Simulation summary

crystal  space group  case  theory  result
HfZr3Zn8  P3m1  -  HISS  DOS within ~0.4 eV of E<sub>F</sub> 0.741 states/eV per atom
SnNb<sub>2</sub>MoS<sub>8</sub>  P3m1, #156  neutral S-site vacancy (site 7 of 8), cell size N<sub>atoms</sub> = 36  rVV10  DOS within ~0.4 eV of E<sub>F</sub> 0.513 states/eV per atom; highest spin moment of any atom 0.379 Bohr magnetons